Calculated properties

Q: What does HSE06 hybrid DFT give for In2Hg7Se8S2 [P-4, tetragonal]?
A: The calculated E_gap is 1.1 eV.